Formula; Space group; Functional; Total magnetic moment per atom [μ_B/atom]
ilmenite-type zinc metagermanate; #148; optB86b-vdW; 0.00